Simulation summary

Task: estimate the optB86b-vdW result for a Va$_\text{In}^{0}$ center (site 4 of 4) in monoclinic ordered In$_{0.5}$Ga$_{0.125}$Al$_{0.375}$P (No. 6) (32-atom cell, from the pure elements) (remark: doubtful: it includes the strain energy of another functional's geometry).
Answer: defect formation energy 3.51 eV